{"formula": "amorphous InGaZnO4 (cooled at 3 K/ps)", "case": "O atom (bonded to 3 In and 1 Zn; 3.29 Å from the defect) at interstitial H (charge -1; as H on metal; nearest metals In at 1.8 Å, Ga at 1.9 Å, Ga at 2.5 Å, Ga at 2.8 Å and In at 3.8 Å)", "xc": "DFT (r2SCAN)", "remark": "such values missed their lab check; a learned potential made the glass; usually not the lowest form at this charge; includes a lasting rearrangement of the glass", "nuclear quadrupole coupling constant C_Q of ¹⁷O [MHz]": -2.93, "EFG asymmetry parameter η": 0.36}